Simulation summary

Calculations on interstitial C near the interface of nitrided SiO2 on the polar faces of 4H-SiC (0.6 Å into the amorphous SiO2 from interface 2, the C face, (000-1), of 4H-SiC against nitrided SiO2, bonded to 2 C at charge +2, bonded to 1 C + 3 Si at charge -2) with HSE (remark: one site in one model; its depth differs with its charge; this method missed its lab check) yield a Fermi contact term of the C-13 hyperfine interaction on the highest-spin-density atom, charge state -1 of 56.2 MHz.